CH$_2$C(CH)N/θ-CuAl$_2$(001) (Al-terminated) by rev-vdW-DF2 (remark: this method missed its lab check; the surface itself rearranges) => formation energy relative to CH$_4$(g), NH$_3$(g) and H$_2$(g) 2.90 eV